DFT results

compound	system	theory	remark	result
gaseous MoCp(NH2)2	name: diamido(cyclopentadienyl)molybdenum	r2SCAN-D4//ωB97X-D3(BJ)	not checked against measurements; a ground state's spin is unsure	vertical ionization potential 6.10 eV; IP_ad 5.81 eV; vertical first electron affinity 0.14 eV; EA_adiab 0.32 eV; vertical detachment energy of the anion 0.34 eV
hydrogenated amorphous silicon carbonitride (SiCN:H) with 39% H (modelled as Si36N22C28H54)	reaction Si-CH3 + H2O → Si-OH + CH4 of one molecule with one Si-CH3 bond, at one 1.86 Å bond picked as typical, with the attacked Si bonded to 2 N and 2 C, and the leaving C to 3 H and 1 Si at angles of 110°, 110° and 113° to the bond	transition-state theory on r2SCAN+rVV10	not checked against measurements; the glass is a bond-switching model; may be several orders of magnitude too high; no tunnelling or back reaction	log10 of the rate constant in s⁻¹ from the pre-reaction complex at 25 °C -24.9; log10 per-bond rate (s⁻¹, equilibrated with 1 bar of gas, 25 °C) -25.0
amorphous In-Ga oxide (In:Ga = 1:2)	Ga atom (with a share of the trapped electrons; neighbours O at 1.86, 1.87 and 1.90 Å; nearest metal Ga at 2.42 Å; 2.09 Å from the defect) at an O vacancy (charge 0; the missing O was bonded to 4 Ga; nearest metals Ga at 1.8 Å, Ga at 2.1 Å, Ga at 2.3 Å, Ga at 2.3 Å and Ga at 3.2 Å)	HSE06 on r2SCAN geometries	such values missed their lab check; a learned potential made the glass	⁷¹Ga quadrupolar coupling constant C_Q 9.9 MHz; EFG tensor asymmetry 0.14
gaseous CuF(NH2)	name: amidofluorocopper	ωB97M-V without VV10//ωB97X-D3(BJ)	not checked against measurements	isotropic static electronic polarizability 6.34 Å³